Computed values

hexafluorobutadiene adsorbed on fluorinated rutile TiO2(110), with 5.2 terminal F and 5.2 bridging F per nm² (undissociated, 0.87 molecules/nm²) was studied in RPBE-D3//r2SCAN+rVV10 (remark: not checked against measurements; the gap nearly closes, so it's sensitive to the cell and method; depends on the slab's thickness; the surface is metastable, as it has a lower form), where its adsorption energy, negative when adsorption is favourable equals -0.32 eV.

EtSH adsorbed on 4H-SiC(000-1), with one H on each top C atom (undissociated, 1.02 molecules/nm²) was studied in rev-vdW-DF2//r2SCAN+rVV10 (remark: not checked against measurements), where its adsorption energy, negative when adsorption is favourable equals -0.30 eV.